First-principles data

## BaSn2F11 (Cmmm)
r2SCAN meta-GGA results
principal component of the electric field gradient at the barium site: 2.34 ×10²¹ V/m²
(V<sub>xx</sub> − V<sub>yy</sub>)/V<sub>zz</sub> at the Ba site: 0.97
Ba quadrupolar coupling constant C<sub>Q</sub> (absolute value): 13.4 MHz
highest pure quadrupole resonance frequency of barium: 7.66 MHz
principal component of the electric field gradient at the tin site: 19.9 ×10²¹ V/m²
(V<sub>xx</sub> − V<sub>yy</sub>)/V<sub>zz</sub> at the Sn site: 0.04

## CaIrMg<sub>4</sub> (Pmma)
r2SCAN meta-GGA results
principal component of the electric field gradient at the calcium site: 2.26 ×10²¹ V/m²
(V<sub>xx</sub> − V<sub>yy</sub>)/V<sub>zz</sub> at the Ca site: 0.78
Ca quadrupolar coupling constant C<sub>Q</sub> (absolute value): 2.23 MHz
highest pure quadrupole resonance frequency of calcium: 0.447 MHz